NaCSO₃Cl₃·H₂O [P2₁/c, no. 14] | r²SCAN+rVV10 | dE_g/dP: -4.4 meV/GPa | calculated band gap volume deformation potential: 0.07 eV | calculated aV (lowest direct gap): 0.05 eV | inverse volume compressibility: 16.7 GPa
lithium metasilicate (Li₂SiO₃) [Cmc2₁, no. 36] | r2SCAN | bulk modulus K: 82 GPa
NbRu4Sn3 [I4/mmm] | r2SCAN | formation energy from the elements: -0.17 eV atom⁻¹
C₁₁H₁₃ClN₂O [P1̄, no. 2] | r²SCAN+rVV10 | electron effective mass along a: 2.9 m₀ | electron effective mass at 15° from the normal to the ab plane: 25 m₀
CsRbHfSe₃ [C2/c, no. 15] | r²SCAN+rVV10 | EFG Vzz (Cs): -5.62 ×10²¹ V/m² | η of the EFG at Cs: 0.29 | magnitude of CQ(Cs): 0.466 MHz | highest zero-field quadrupole resonance frequency of the Cs nuclei: 0.099 MHz | EFG Vzz (Rb): -3.40 ×10²¹ V/m² | η of the EFG at Rb: 0.94
Co₂IrSi [F4̄3m, no. 216] | r2SCAN | abs(m_spin) on Ir (SOC): 0.26 Bohr magnetons | total spin magnetization with SOC: 3.24 μB per formula unit
chromium(II) hydrazinium sulfate (Cr(N₂H₅)₂(SO₄)₂) [P1̄, no. 2] | r²SCAN+rVV10 | B/G: 2.36 | speed of longitudinal sound waves: 5.43 km s⁻¹ | transverse acoustic velocity: 2.82 km s⁻¹ | mean sound speed: 3.16 km s⁻¹ | Debye temperature θD: 461 K | minimum lattice thermal conductivity: 1.5 W m-1 K-1
Rb₂HfMoN₄ [I4̄, no. 82] | r2SCAN | mean atomic volume: 19.6 Å3/atom